Simulation summary

Q: What does r²SCAN give for an In atom (bonded to 5 O; to 6 O without the defect; 2.31 Å from the defect) at an O vacancy (charge +2; the missing O was bonded to 2 In, 1 Ga and 1 Zn; nearest metals Zn at 1.9 Å, Ga at 2.0 Å, In at 2.3 Å, In at 3.1 Å and In at 3.6 Å) in a-InGaZnO$_4$ (low density, 5.24 g/cc) (remark: such values missed their lab check, which had only other elements; a learned potential made the glass; includes a lasting rearrangement of the glass)?
A: The QCC C_Q for In-115 is 285 MHz and the EFG tensor asymmetry is 0.82.